DFT results

[rev-vdW-DF2] Mo4SeTe7 [P3m1], +0.5% biaxial strain in the (0001) plane: out-of-plane strain normal to (0001) = -0.256 %
[PBEsol] Cu2SSe [P3m1], -1.5% biaxial strain in the (0001) plane: out-of-plane strain normal to (0001) = 0.992 %
[PBEsol] AgNiAsCl [R3m], -0.75% biaxial strain in the (0001) plane: out-of-plane strain normal to (0001) = 0.540 %
[PBEsol] In6P3As2Sb [P3m1], -1.5% biaxial strain in the (0001) plane: out-of-plane strain normal to (0001) = 0.948 %
[PBEsol] rhombohedral antimony [R-3m], -0.5% biaxial strain in the (0001) plane: out-of-plane strain normal to (0001) = 0.523 %
[PBEsol] wurtzite cadmium(II) oxide [P6_3mc], +2% biaxial strain in the (0001) plane: out-of-plane strain normal to (0001) = -4.462 %
[PBEsol] Sc2Ta2Al3 [P6/mmm], -1% biaxial strain in the (0001) plane: out-of-plane strain normal to (0001) = 0.445 %
[r2SCAN] LaPd5 [P6/mmm], -1.5% biaxial strain in the (0001) plane: out-of-plane strain normal to (0001) = 1.248 %
[PBEsol] SrNi2Ag3 [P6/mmm], +0.5% biaxial strain in the (0001) plane: out-of-plane strain normal to (0001) = -0.392 %
[PBE] GeSi3 [P3m1], -1.5% biaxial strain in the (0001) plane: out-of-plane strain normal to (0001) = 0.487 %
[PBEsol] CuPt-ordered InAlP2, -2.4% biaxial strain in the (0001) plane: out-of-plane strain normal to (0001) = 1.458 %
[PBE+D3(BJ)] beta-GaS [P63/mmc], -0.8% biaxial strain in the (0001) plane: out-of-plane strain normal to (0001) = 0.404 %
[PBE+D3(BJ)] TiReS2Se2 [P-6m2], -1.5% biaxial strain in the (0001) plane: out-of-plane strain normal to (0001) = 0.465 %
[PBE] Nb4BPTe2 [P-3m1], +0.75% biaxial strain in the (0001) plane: out-of-plane strain normal to (0001) = -0.836 %
[PBEsol] LaPd2 [P6/mmm], +1% biaxial strain in the (0001) plane: out-of-plane strain normal to (0001) = -1.589 %
[PBE] VNbCSi [R3m], -0.5% biaxial strain in the (0001) plane: out-of-plane strain normal to (0001) = 0.511 %